hydrogenated amorphous silicon (a-Si:H) containing 10% hydrogen (H$_{12}$Si$_{108}$ supercell), reaction Si-H + HBr → Si-Br + H2 of one molecule with one Si-H bond, one selected 1.49 Å bond with a low TS, the attacked Si bonded to H at 1.49 Å and to Si at 2.37, 2.42 and 2.48 Å, the leaving H bonded to 1 Si
functional: transition-state theory on r2SCAN+rVV10
remark: not checked against measurements; a learned potential made the glass; other bonds change too; some cells of the glass have a lower form; the highest of 3 saddles; a higher saddle may lie on the way; the gap nearly closes, so one determinant may be unreliable; no tunnelling or back reaction
base-10 logarithm of the per-bond reaction rate in s⁻¹ under equilibrium with the gas phase (p = 1 bar, T = 400 °C): 4.4
base-10 logarithm of the per-bond reaction rate in s⁻¹ under equilibrium with the gas phase (p = 1 bar, T = 900 °C): 5.9

a-Hf$_{2}$Si$_{2}$O$_{5}$N$_{2}$, reaction Si-O + NH3 → Si-NH2 + H-O of one molecule with one Si-O bond, bond length 1.61 Å, one bond selected for a low transition-state energy, attacked Si (CN: 3 O, 1 N), leaving O (CN: 1 Si, 1 Hf) at 166° to the Si–O bond
functional: transition-state theory on r2SCAN+rVV10
remark: not checked against measurements; a learned potential made the glass; other bonds change too; the search is unsure in glasses with a metal; the highest of 2 saddles; the attacked bond doesn't fully break; a higher saddle may lie on the way; no tunnelling or back reaction
base-10 logarithm of the per-bond reaction rate in s⁻¹ under equilibrium with the gas phase (p = 1 bar, T = 400 °C): 0.1
base-10 logarithm of the per-bond reaction rate in s⁻¹ under equilibrium with the gas phase (p = 1 bar, T = 900 °C): 2.1